Computed values

- scission of surface-bound CH3CCH into surface-bound CH3C and CH on the Al/Ni termination of NiAl(110): RPBE//rev-vdW-DF2 (remark: not checked against measurements) reaction energy at infinite separation of the adsorbed species 0.72 eV
- amorphous SiO2 with 4.1 OH/nm², reaction [C2H2N3]* + Ru(EtCp)2 → EtCp* + [C2H2N3]Ru(EtCp) (Ru(EtCp)2 = bis(ethylcyclopentadienyl)ruthenium) at a full inhibitor layer of 1,2,4-triazole (bound by triazole + OH* → C2H2N3* + H2O; 3.4 per nm²), less one molecule per cell,, 1.45 nm² surface unit cell: optB88-vdW//r²SCAN+rVV10 (remark: not checked against measurements; one patch of a glass that a learned potential made; the slab has a lower form) ΔE_rxn (separated reactants → separated products) 2.31 eV
- the reaction Ir(Me-amd)(CO)* → Ir(CO)* + Me-amd* on Al/Ir-terminated IrAl(110), Me-amd: N,N'-dimethylacetamidinate: RPBE//rev-vdW-DF2 (remark: this method puts whole depositions too far uphill) reaction energy at infinite separation of the adsorbed species 0.20 eV
- reaction Ti(CH3)Cl3* + H* → TiCl3* + CH4* on Al-terminated γ-TiAl(110): rev-vdW-DF2 (remark: this method puts whole depositions too far uphill) reaction energy at infinite separation of the adsorbed species 0.31 eV
- H* + CoCl2* → HCl* + CoCl* on Si-terminated CoSi2(111): optB88-vdW//rev-vdW-DF2 (remark: this method puts whole depositions too far uphill) reaction energy at infinite separation of the adsorbed species 0.97 eV
- bare TiN(100), reaction [C4H9S]* + MoF6 → F* + [C4H9S]MoF5* at a full inhibitor layer of butanethiol (bound by BuSH → C4H9S* + ½ H2; 5.6 per nm²), 1.78 nm² cell: r²SCAN+rVV10 (remark: not checked against measurements; other bonds change too; the reference layer relaxed to a lower form) ΔE_rxn (separated reactants → separated products) 0.67 eV
- the reaction MoO2Br2* + AlH2* → AlH2Br* + MoO2Br* on Mo(110): RPBE//rev-vdW-DF2 (remark: this method puts whole depositions too far uphill) reaction energy at infinite separation of the adsorbed species -0.19 eV
- the reaction Hf(NH2)Cl* → Hf(NH2)* + Cl* on Hf/N-terminated HfN(100): rev-vdW-DF2 (remark: this method puts whole depositions too far uphill; the program warned about an electronic state) reaction energy at infinite separation of the adsorbed species 1.04 eV